We ran r2SCAN on tetragonal VTiN (P4/nmm) and found that its occupied V d-band center is -1.60 eV.